With r2SCAN+rVV10, we obtain for F8Ge2Si (space group C2/m) a band gap pressure coefficient of -20.2 meV/GPa, a calculated band gap volume deformation potential of 0.41 eV, a calculated slope of the minimum direct gap vs. ln(V/V0) of 0.20 eV and a hydrostatic bulk modulus of 20.4 GPa.
With r2SCAN+rVV10, we obtain for C13H12Cl2FeN3O3 (space group P-1) a number of electrons in occupied 2p states per N atom of 3.6, a band center ε_2p − E_VBM of occupied N states of -4.52 eV, a number of electrons in occupied 1s states per H atom of 0.7, a band center ε_1s − E_VBM of occupied H states of -5.84 eV, a number of electrons in occupied 3d states per Fe atom of 5.8 and a band center ε_3d − E_VBM of occupied Fe states of -4.10 eV.
With r2SCAN+rVV10, we obtain for AuPS2 (space group Cm) a hole DOS effective mass of 1.5 mₑ, a Nv at 300 K of 4.4e+19 cm⁻³ and an energy offset between the first and second valence bands of 0.69 eV.
With r2SCAN, we obtain for Ca2Ni3Ge2 (space group C2/m) an EFG tensor eigenvalue Vzz for Ca of 2.88 ×10²¹ V/m², an electric field gradient asymmetry η at the calcium nucleus of 0.99, a Ca quadrupolar coupling constant CQ (absolute value) of 2.84 MHz, a position of the highest-frequency peak in the calcium NQR spectrum of 0.544 MHz, an EFG tensor eigenvalue Vzz for Ge of -3.54 ×10²¹ V/m² and an electric field gradient asymmetry η at the germanium nucleus of 0.62.
Calculations on YPtCuSi2 (space group P4/nmm) with r2SCAN yield a DOS(EF) (with SOC) of 0.30 per eV per atom and a binding energy per atom relative to free atoms (SOC included) of 5.38 eV atom⁻¹.
Calculations on Cl6MnRa2 (space group P21/c) with HSE06 yield a calculated energy band gap of 5.3 eV.
With r2SCAN, we obtain for Nb3Sb(PO4)6 (space group Pc) a NN P–O separation of 1.49 Å, a NN Nb–O separation of 1.93 Å and a NN Sb–O separation of 2.12 Å.
With HSE06, we obtain for Tl2RuBrCl5 (space group Fmm2) a calculated Eg^dir of 1.49 eV.